Computed values

| crystal | symmetry | system | functional | result |
|---|---|---|---|---|
| SnTaBa2O6 | P4/mmm | - | HISS | mean density of states in a window of roughly ±0.2 eV centred on EF 0.082 states/eV per atom |
| GaZn2La3 | P4/mmm | (100) biaxial strain, ε = -0.75% | rMS-RPBEl | mean density of states in a window of roughly ±0.2 eV centred on EF 1.069 states/eV per atom |
| RuWV2 | Fm-3m | under 3 GPa pressure | PBEsol | mean density of states in a window of roughly ±0.2 eV centred on EF 0.568 states/eV per atom; mean Fermi velocity ⟨vF⟩ 3.268 10⁵ m/s |
| tetragonal YSi2 | - | +1.5% [100] uniaxial strain | LDA | mean density of states in a window of roughly ±0.2 eV centred on EF 0.449 states/eV per atom |